DFT results

formula; symmetry; system; method; remark; isotropic ²⁷Al hyperfine coupling a [MHz]; axial ²⁷Al hyperfine coupling b (A∥ = a + 2b) [MHz]
alpha-Al2O3; R-3c; Si on Al's site next to a vacancy of Al, charge +1, spin 3/2, about C3 symmetry, nucleus: Al with 6 O at 1.84 to 1.99 Å, 1.87 Å from the atom with the most spin, mean of 3 alike; PBEsol on HSE06 geometries; "the ground state is unsure; the isotropic part lacks core polarization"; -5.77; 0.31